Computed values

DFT-PBEsol run on tetragonal ordered In₀.₅Al₀.₅BN₂ (space group I-42m, #121) finished: lowest optical phonon at the zone centre (negative if imaginary) = 248.5 cm⁻¹, mean electronic relative permittivity = 5.883, long-wavelength refractive index (mean over directions) = 2.425, birefringence (extraordinary less ordinary index) = 0.070
MS2 run on orthorhombic MnFeCoNi (space group Pmmm, #47) finished: magnetic moment = 0.27 μB per atom; vs experiment: MnFeCoNi (fcc, Fm-3m): saturation moment per atom = 0.19 μB (as-cast, not at 0 K)
LAK run on anti-NiAs-type niobium nitride, +1.12% shear, axes [0001] and [1-100] finished: density of states within about 0.2 eV of the Fermi level = 0.165 states/eV per atom, mean Fermi velocity = 4.503 10⁵ m/s
DFT-PBEsol run on chromium(III) oxychloride, 2D sheet, +1% in-plane uniaxial strain perpendicular to the shortest lattice vector finished: ionization energy = 5.62 eV
DFT-HSE06 run on cubic Li₆PO₅F (space group F-43m, #216) finished: formation energy = -2.39 eV per atom
DFT-PBEsol run on tetragonal Ru₃CoNi₄ (space group P4/mmm, #123) finished: volume = 11.6 Å³ per atom
DFT-HSE06 run on LaAsO4 (space group I41/amd), -3% biaxial strain in the (001) plane (remark: doubtful: two programs disagree under PBEsol) finished: energy relative to the unstrained cell = 16.98 meV/atom
PBE0 run on orthorhombic CH₂ClI (space group Pna2₁, #33), biaxially strained by +1% in the (001) plane, cell otherwise fixed finished: calculated band gap = 5.40 eV
DFT-HSE06 run on tetragonal Na₂ZnSnSe₄ (space group I-42m, #121) finished: volume = 24.5 Å³ per atom
DFT (LDA) run on Ba2SrZr2PbO9 (space group P-3m1) (remark: doubtful: it includes the strain energy of another functional's geometry) finished: formation energy = -3.12 eV per atom
DFT-r2SCAN run on P3Cl14Br (space group I4/m) (remark: doubtful) finished: hole mass (harmonic mean over directions) = 8.648 m_e
DFT-HSE06 run on orthorhombic Nb₃InN (space group Cmcm, #63) finished: formation energy = -0.56 eV per atom